compound; symmetry; case; method; remark; result
underdense amorphous InGaZnO₄ of density 5.24 g/cm³; -; "17 O atoms (those within 4 Å of the defect) at an O vacancy holding two H (charge 0; as two H on metals; the missing O was bonded to 2 Ga and 2 Zn; nearest metals Ga at 1.8 Å, Zn at 2.1 Å, Ga at 2.7 Å, Zn at 2.7 Å and Zn at 3.6 Å)"; r2SCAN; "not checked against measurements; a learned potential made the glass; includes a lasting rearrangement of the glass"; mean initial-state O 1s core-level shift (CLS) in binding energy vs. the same atoms without the defect -0.20 eV
individual Cu atom on a free-standing 1H-WSe₂ monolayer in which O occupies one Se site of the upper Se plane; -; relaxed adsorption geometry, approach from above; r2SCAN+rVV10; this method missed its lab check; signed height from the midplane of the layer, positive above 2.71 Å
hexagonal cadmium sulphide; -; Cu_Cd; r2SCAN+rVV10 with HSE06 band edges; "a further charge may be stable; this method missed its lab check"; "highest thermodynamically stable charge state 0.00 e; lower end of the stable charge-state range -1 e"
wurtzite GaN; P63mc; As on N's site next to B on Ga's site, charge 0, atom: As with 1 B at 2.02 Å and 3 Ga at 2.28 Å, part of the defect; HSE06 ΔSCF on r2SCAN geometries; such values missed their lab check; As 3d core-level binding energy shift relative to substitutional As on the Ga site in charge state +2 -5.14 eV
tetragonal dimolybdenum nitride (Mo₂N); #141; random distribution of O on the N sublattice, c = 12.0/100 per lattice site, or 36% relative to N sites only; PBEsol; "the perfect host distorts too; even the perfect host changes shape in PBEsol, so it may not keep this structure; a cell changed shape, which a film might not allow"; "typical nearest-neighbor distance d(O–O) 2.82 Å; typical nearest-neighbor distance from O to N 2.71 Å; typical nearest-neighbor distance from O to Mo 2.11 Å; typical nearest-neighbor distance d(N–N) 2.82 Å; typical nearest-neighbor distance from N to Mo 2.06 Å; typical nearest-neighbor distance d(Mo–Mo) 2.72 Å"
(113) boundary between twin-related grains of MnP-type NiSi; -; -; r2SCAN; not checked against measurements; "grain-boundary energy γ_GB 0.99 J/m^2; interfacial excess volume per unit area 0.18 Å"
O atom loss from gaseous MoO₂ClI to form MoOClI; -; -; r2SCAN-D4//ωB97X-D3(BJ); not checked against measurements; bond dissociation energy D_0 6.36 eV
the gas-phase ion-pair formation e⁻ + ZnMe(dmp) → ZnMe⁻ + dmp⁺ (rearranged) + e⁻; -; dmp: 3-dimethylaminopropyl; B2GP-PLYP-D3(BJ)//ωB97X-D3(BJ); not checked against measurements; minimum energy thermochemically required for the reaction at 0 K 7.45 eV